C10H8N6 in P21/c, +2.25% shear strain between [100] and [010]; HSE06+D3; calculated E_g: 4.0 eV
Pb4SnS3Se2 in I4/mmm, tetragonal; HSE06; calculated E_g: 0.5 eV
Al2B4N3As3 in Amm2, orthorhombic; HSE06+D3(BJ); calculated E_g: 0.9 eV
Rh2Zn3Pt3 in C222, orthorhombic; HISS; calculated E_g: 0.0 eV
Mo2NbSnS8 in Amm2, orthorhombic, -0.8% [001] uniaxial strain; HSE06+D3(BJ); calculated E_g: 0.0 eV
Zr3AlN in Cmcm, orthorhombic, +1.5% [001] uniaxial strain; r2SCAN+D3(BJ); calculated E_g: 0.0 eV
Ta5Pd in C2/m, monoclinic; HSE06; calculated E_g: 0.0 eV
Ta3Nb2MoC6 in P3m1, trigonal; r2SCAN; calculated E_g: 0.0 eV
Pb2CoNbO6 in Fm-3m, cubic; HSE06; calculated E_g: 2.7 eV
Hf2TiSe6 in R-3; HSE06+D3; calculated E_g: 0.7 eV
ordered Mg0.5Cd0.5Te in Pmn2_1, orthorhombic; HSE06; calculated E_g: 2.3 eV
CoAg in R-3m, rhombohedral, at 2 GPa; HSE06; calculated E_g: 0.0 eV
dicobalt boride in I4/mcm, tetragonal, -1.2% (001) biaxial strain; LDA; calculated E_g: 0.0 eV [experimental value: unstrained Co2B (I4/mcm): band gap 0 eV (a metal, no gap)]
CaK2Se2 in P-3m1, trigonal, +1.6% (10-10) biaxial strain; PBEsol; calculated E_g: 2.0 eV
LaSb in Pm-3m, on the lattice of LaAs; HSE06; calculated E_g: 0.0 eV [experimental value: unstrained LaSb (NaCl type, Fm-3m): band gap 0 eV (a metal, no gap)]
Nb3TiSi2Sn2 in P3m1, trigonal; HISS; calculated E_g: 0.0 eV